Simulation summary

Task: estimate the r²SCAN+U result for Li3FeO4 (P2/c, No. 13).
Answer: calculated smallest direct gap 1.63 eV